When the cobalt platinum nickel silicide Co3PtNiSi5 in P4mm is calculated with GGA-PBEsol, the density of states N(E) averaged over approximately EF ± 0.2 eV is 0.672 states/eV per atom, the near-EF spin polarization is -42.47 % and the largest local magnetic moment (spin contribution) is 0.548 Bohr magnetons.

We ran WC on AuTlSeTe in P3m1 (at 2 GPa) (remark: doubtful) and found that its density of states N(E) averaged over approximately EF ± 0.2 eV is 0.313 states/eV per atom.